DFT results

At the r2SCAN level, Al6Ni6Sc (space group No. 71) shows a K_0 of 157 GPa.
According to r2SCAN+rVV10, C6H6AgClN4O4 (space group No. 2) has a K_0 of 24 GPa.
According to r2SCAN, MoCa5N5 (space group No. 57) has a K_0 of 91 GPa.
At the r2SCAN+rVV10 level, Ba2ZnInN (space group P21/m) shows a K_0 of 35 GPa.
According to r2SCAN+U, MoYF6 (space group No. 148) has a K_0 of 6 GPa.
At the r2SCAN level, Co2AlSi2 (space group P-3m1) shows a K_0 of 197 GPa.
At the r2SCAN level, AuCu4Ni (space group No. 12) shows a K_0 of 170 GPa.
At the r2SCAN level, Al3AgY3Si2 (space group No. 189) shows a K_0 of 90 GPa.
According to r2SCAN+U, NiBa2O4 (space group No. 139) has a K_0 of 94 GPa.
According to r2SCAN, PtNi5Co6 (space group No. 71) has a K_0 of 223 GPa.
According to r2SCAN, Pd8Fe2Te (space group No. 12) has a K_0 of 156 GPa.
According to r2SCAN, Y2NiRh2Si3 (space group Amm2) has a K_0 of 148 GPa.
At the r2SCAN level, Rb2Sb4O11 (space group C2/m) shows a K_0 of 83 GPa.
According to r2SCAN+rVV10, C3H9Br2N (space group No. 14) has a K_0 of 13 GPa.
According to r2SCAN, GaIr5Sc6 (space group No. 71) has a K_0 of 161 GPa.
At the r2SCAN+U level, CsK2Fe3(P2O7)2Cl (space group P-1) shows a K_0 of 46 GPa.